Computed values

* Si: silicon with 1 C, 1 F and 1 H added, and 3 Si removed, in charge state −1, structure a5444b: our DFT code (PBEsol) energy change from the start -0.62 eV
* ZrTe₃ (zirconium tritelluride) (space group P2₁/m): rev-vdW-DF2 magnetic moment 0.00 μB/atom
* AcPd₂Ga (space group Pnma): r2SCAN calculated E_gap 0.00 eV
* Eu₃O₄Br (space group P4/mmm): r2SCAN (remark: the magnetic order is undecided) magnetic moment 2.25 μB/atom
* Sn impurity in Al₃₀Ga₁₄In₄N₄₈ strained by −1%: HSE (32% exact exchange) with Kumagai-Oba charge correction depth of E(+/−) 0.271 eV, defect correlation energy U -0.180 eV
* GaAs:Be,Se ([Be] = 10^19.8 cm⁻³, [Se] = 10^19.5 cm⁻³) grown at 900 °C with anion share 0.5: VASP (PBEsol) log10 hole carrier concentration (cm-3) 19.50, common logarithm of the compensating charge per cubic centimetre 19.34, supersaturation (μ − μ_sat) -0.130 eV
* hcp metallic lead(101̄1) surface: r2SCAN surface energy per unit area 0.32 J/m2 [expt.: Pb (Fm-3m): mean surface energy = 0.56 J/m² (generally measured just below the melting point)]
* PaN (protactinium nitride) (space group Fm3̄m), (331) slab: PBE vacuum work function 2.96 eV
* Cu2HgSnS4 (space group I-42m): PET-MAD corrected by r2SCAN, by classical dynamics (remark: an upper limit) log₁₀ of the 600 K Cu self-diffusivity D* (defect-free lattice, may be an upper limit) -8.31 log₁₀ of cm²/s
* Ac (space group Fm-3m): r2SCAN mass density 8.15 g/cm3, energy above the convex hull of competing phases 18 meV per atom, atomisation energy per atom 3.52 eV/atom, density of states at the Fermi level 1.91 per eV per atom [expt.: Ac (fcc, Fm-3m): density = 10.07 g/cm³ (298 K, X-ray)]
* Ba₂Se₂S (space group I4₁md): r2SCAN+rVV10 energy above the convex hull of competing phases 26 meV per atom
* NiTiNbSe₆ (space group R3m): r2SCAN+rVV10 cell volume per atom 21.2 Å³/atom
* TlSbO2 (space group P2/c): r2SCAN+rVV10 mass density 7.59 g/cm3, atomisation energy per atom 3.93 eV/atom
* RbCu₂Si(0001) surface (space group R3̄m): r2SCAN+rVV10 surface energy per unit area 0.51 J/m2
* Mg dopant in Al₁₄Ga₂₂N₃₆: VASP (HSE06 on PBE+U geometries) Et − Ev 0.4842 eV, hole capture barrier 0.0126 eV, log₁₀ of the hole capture coefficient Cp -4.82 cm³/s, DLTS peak position 198 K
* BaMgGe(001) surface (space group P4/nmm): PBE vacuum work function 1.73 eV